Simulation summary

clean Cu2O(111) surface, ordered monolayer of the thiol C12H23F3S (R-SH → RS* + H*, R = 12,12,12-trifluorododecyl, H* on a surface anion), packing density 2.15 molecules/nm², 2 per supercell by rev-vdW-DF2 (remark: this kind of calculation missed its lab check; a non-stoichiometric surface may be more stable; includes a rearrangement of the surface) => monolayer thickness (from the uncoated surface's top atom to the molecules', not counting H) 8.3 Å
(111) face of bare silver, ordered monolayer of the carboxylic acid C19H38O2 (R-COOH → RCOO* + ½ H2, R = octadecyl), packing density 3.97 molecules/nm², 2 per supercell by rev-vdW-DF2 (remark: this kind of calculation missed its lab check) => monolayer thickness (from the uncoated surface's top atom to the molecules', not counting H) 17.7 Å
Al2O3(0001) (α phase, clean surface), ordered monolayer of the amine C10H6F17N (R-NH2 → RNH2*, R = 1H,1H,2H,2H-perfluorodecyl), packing density 2.04 molecules/nm², 2 per supercell by rev-vdW-DF2 (remark: this kind of calculation missed its lab check) => monolayer thickness (from the uncoated surface's top atom to the molecules', not counting H) 9.1 Å
bare Co(0001), ordered monolayer of the amine C6H7N (R-NH2 → RNH2*, R = phenyl), 4.76 molecules per nm², 2 per cell by rev-vdW-DF2 (remark: this kind of calculation missed its lab check) => monolayer thickness (from the uncoated surface's top atom to the molecules', not counting H) 5.9 Å
TiO2(101) (anatase, clean surface), ordered monolayer of the phosphonic acid C12H27O3P (R-PO(OH)2 → RPO3H* + H*, R = dodecyl, H* on a surface anion), packing density 2.58 molecules/nm², 1 per supercell by rev-vdW-DF2 (remark: this kind of calculation missed its lab check) => monolayer thickness (from the uncoated surface's top atom to the molecules', not counting H) 9.1 Å
bare monoclinic WO3(001), ordered monolayer of the sulfonic acid C10H5F17O3S (R-SO3H → RSO3* + H*, R = 1H,1H,2H,2H-perfluorodecyl, H* on a surface anion), 1.84 molecules per nm², 1 per cell by rev-vdW-DF2 (remark: this kind of calculation missed its lab check; protons moved, so the layer isn't quite the equation's product) => monolayer thickness (from the uncoated surface's top atom to the molecules', not counting H) 7.7 Å
(-111) face of bare monoclinic HfO2, ordered monolayer of the phosphonic acid C2H7O3P (R-PO(OH)2 → RPO3H* + H*, R = ethyl, H* on a surface anion), packing density 2.29 molecules/nm², 1 per supercell by rev-vdW-DF2 (remark: this kind of calculation missed its lab check; protons moved, so the layer isn't quite the equation's product) => monolayer thickness (from the uncoated surface's top atom to the molecules', not counting H) 3.8 Å
(100) face of bare copper, ordered monolayer of the thiol C2H6S (R-SH → RS* + ½ H2, R = ethyl), packing density 3.94 molecules/nm², 1 per supercell by rev-vdW-DF2 (remark: this kind of calculation missed its lab check; without the metal adatoms that real thiolates bind) => monolayer thickness (from the uncoated surface's top atom to the molecules', not counting H) 3.4 Å
clean TiN(100) surface, ordered monolayer of the thiol C11H24S (R-SH → RS* + ½ H2, R = undecyl), packing density 3.2 molecules/nm², 2 per supercell by rev-vdW-DF2 (remark: this kind of calculation missed its lab check) => monolayer thickness (from the uncoated surface's top atom to the molecules', not counting H) 10.3 Å
(110) face of bare tungsten, ordered monolayer of the phosphonic acid C6H6F9O3P (R-PO(OH)2 → RPO3H* + ½ H2, R = 1H,1H,2H,2H-perfluorohexyl), packing density 2.36 molecules/nm², 1 per supercell by rev-vdW-DF2 (remark: this kind of calculation missed its lab check) => monolayer thickness (from the uncoated surface's top atom to the molecules', not counting H) 8.7 Å
(110) face of bare molybdenum, ordered monolayer of the carboxylic acid C5H10O2 (R-COOH → RCOO* + ½ H2, R = butyl), packing density 3.58 molecules/nm², 1 per supercell by rev-vdW-DF2 (remark: this kind of calculation missed its lab check; a carboxylate has bent over, and binds through its carbon too) => monolayer thickness (from the uncoated surface's top atom to the molecules', not counting H) 5.1 Å